DFT results

According to r²SCAN, GaN (P63/mmc) has an energy relative to the wurtzite structure of 619.9 meV/atom.
According to SCAN, cubic AlN (F-43m) has an energy relative to the wurtzite structure of 24.17 meV/atom.